Computed values

Compound	Space group	Method	Result
Cu<sub>2</sub>WO<sub>6</sub>	No. 7	DFT (r2SCAN)	formation energy -1.3 eV/atom
PaMn<sub>3</sub>Ni<sub>2</sub>	No. 38	DFT (r2SCAN)	bulk modulus 114 GPa